Calculations on PbS3 in Aea2 (element: S) with r2SCAN+rVV10 yield an energy of a vacancy of S in a face of 0.11 eV.
With r2SCAN+D4, we obtain for Pt2S3 in C2/m (element: S) an energy of a vacancy of S in a face of 1.12 eV.
Calculations on NbS3-I in P-1 with r2SCAN+rVV10 yield an energy of a vacancy of S in a face of 0.77 eV.
With r2SCAN+rVV10, we obtain for Bi3SbS6 in P21/m (element: S) an energy of a vacancy of S in a face of 1.62 eV.